DFT results

## CuNiGeO4(103) (Imma)
r²SCAN+U results
E_surf: 1.32 J m⁻²

## PtCu22Au4 (F-43m)
r²SCAN results
net magnetic moment μ: 0.00 Bohr magnetons per atom

## perovskite barium zirconium sulfide (Pnma)
G₀W₀@r²SCAN (with r²SCAN's spin-orbit coupling added) results
computed lowest direct energy gap at the G0W0 level including spin–orbit interaction: 2.02 eV
computed minimum direct gap minus fundamental gap from G0W0 with spin-orbit coupling: 0.00 eV

## Ag3CuTeSe(111) (I2_13)
r²SCAN+rVV10 results
remark: perhaps lowered by a distortion
E_surf: 0.54 J m⁻²

## GdIrO3 (R-3)
r²SCAN results
net magnetic moment μ: 0.00 Bohr magnetons per atom

## LaNi2P4 (I4/mmm)
r²SCAN results
volume: 16.6 A^3/atom

## Ag3CuTeS (P2_1)
HSE06+D3 results
formation energy from the elements: -0.10 eV per atom

## Be19B2C9 (R3m)
r²SCANh results
formation energy from the elements: -0.26 eV per atom

## Mn7SiO16(010) (Cmmm)
r²SCAN+U results
remark: may be polar
E_surf: 1.31 J m⁻²

## vanadium sesquioxide (V2O3) (Pbcn), bands: r2scan, kelvin: 600
r²SCAN+DMFT on the frontier bands at 600 K results
instantaneous local magnetic moment along one axis from DMFT on the frontier bands: 1.98 μ_B

## FeNiIr2 (I-4m2)
r²SCAN results
shear modulus of elasticity: 121 GPa
tensile modulus: 317 GPa

## Ca2MnNbO6 (P1)
r²SCAN results
shear modulus of elasticity: 70 GPa
tensile modulus: 185 GPa

## Sr3Nb2As4 (C2/m)
r²SCAN results
crystallographic density D_x: 5.13 g/cm3
energy relative to competing phases: 119 meV/atom
cohesive energy: 4.29 eV per atom
density of states at the Fermi level: 0.41 per eV per atom

## Cu2Hg2SnSe5 (C2)
r²SCAN results
net magnetic moment μ: 0.00 Bohr magnetons per atom

## SiTeSe (P-1)
r²SCAN+rVV10 results
crystallographic density D_x: 4.24 g/cm3
energy relative to competing phases: -1 meV/atom
cohesive energy: 3.64 eV per atom

## SrMn2P2 (Pnma)
r²SCAN+rVV10 results
net magnetic moment μ: 0.00 Bohr magnetons per atom

## AgGeF3 (Pa-3)
r²SCAN results
crystallographic density D_x: 4.79 g/cm3
energy relative to competing phases: 56 meV/atom
cohesive energy: 3.77 eV per atom

## SrHf2O5 (P1)
r²SCAN results
crystallographic density D_x: 7.91 g/cm3
energy relative to competing phases: 35 meV/atom
cohesive energy: 7.26 eV per atom

## sodium hexafluoroantimonate (NaSbF6) (Fm-3m)
HSE06 results
computed band gap: 7.71 eV

## SrLa2MnO6 (P-1)
r²SCAN+U results
crystallographic density D_x: 6.31 g/cm3
energy relative to competing phases: 9 meV/atom

## Ba3GaAs3 (Pnma), (210) surface
r²SCAN results
E_surf: 0.49 J m⁻²

## NiGeWO6 (Pbcn)
r²SCAN+U results
crystallographic density D_x: 7.45 g/cm3
energy relative to competing phases: 23 meV/atom

## Tl2Sb2TeSeS2 (P-1)
vdW-DF-cx results
formation energy from the elements: -0.27 eV per atom

## Ta2ReSi(101) (P4_2/nbc)
r²SCAN results
electron work function: 4.35 eV